Calculated properties

Calculations on one He atom in glassy TiSi$_2$O$_6$ with rev-vdW-DF2 on r2SCAN+rVV10 geometries (remark: not checked against measurements; a learned potential made the glass) yield an activation energy for permeation, from the gas phase to the top of the easiest path through the glass (median of 5 cells) of 0.32 eV. Calculations on one triplet O2 molecule in glassy SnO$_2$ (at one cell's bottleneck, in a ring of 5 Sn and 5 O atoms, centred 1.66 Å from the nearest atom of the undisturbed glass, closest contact O to O 2.20 Å) with r2SCAN on r2SCAN+rVV10 geometries (remark: not checked against measurements; a learned potential made the glass; bonds of the glass change; the search can miss sites where the gas takes an electron or reacts; one of the path's saddles is unconfirmed, so the barrier may be too low) yield an overall permeation barrier along the optimal minimum-energy path (MEP) through the glass, referenced to the isolated gas species of 3.95 eV and an activation energy for diffusion, from the most stable site to the top of the easiest path through the glass of 3.79 eV.